Computed values

CaInAlCl4F2 (space group #5) / hybrid DFT (HSE06) / alloy formation enthalpy from the P312 parent compounds CaInAlF6 and CaInAlCl6: -14.08 meV per atom